LAK ΔSCF on r²SCAN geometries run on low-density amorphous structure of InGaZnO₄ at 4.75 grams per cubic centimetre, In atom (neighbours O at 2.07, 2.10, 2.13, 2.15 and 2.17 Å; nearest metal Ga at 3.02 Å; 2.26 Å from the defect) at an O vacancy (charge +2; the missing O was bonded to 1 In, 1 Ga and 1 Zn; nearest metals Zn at 2.0 Å, In at 2.3 Å, Ga at 2.9 Å, Zn at 3.2 Å and Ga at 3.3 Å) (remark: not checked against measurements; a learned potential made the glass; without the cell's charged background, about 0.2 eV higher per unit of positive charge) finished: EB(In 3d) − ⟨EB(In 3d, defect-free film)⟩ = 0.49 eV
transition-state theory on ωB97M-V//r²SCAN+rVV10 run on amorphous SiO2 with 4.1 OH per nm², reaction O-H* + (O)2TaCl3* → (O)3TaCl2* + HCl (later ligand exchange; following O-H* + TaCl5 → O-TaCl4* + HCl and then O-H* + O-TaCl4* → (O)2TaCl3* + HCl; the grafted Ta is bonded to two O of the surface), 1.45 nm² cell (remark: r2SCAN+rVV10 missed its lab check on barriers; may be largely strain; one patch of a glass that a learned potential made) finished: log10(k/s⁻¹) at 100 °C = -2.9, log10(k/s⁻¹) at 200 °C = 0.3, log10(k/s⁻¹) at 300 °C = 2.3, log10(k/s⁻¹) at 400 °C = 3.8